First-principles data

| compound | space group | method | result |
|---|---|---|---|
| Bi1 Mn1 O6 Pt1 | P42nm | r2SCAN | electronic density of states at the Fermi level N(EF) 0.15 per eV per atom |
| Co4 Mn2 Zn3 | P-3m1 | r2SCAN | average net Bader charge per Mn atom 0.46 e; average net Bader charge per Co atom -0.26 e; average net Bader charge per Zn atom 0.04 e |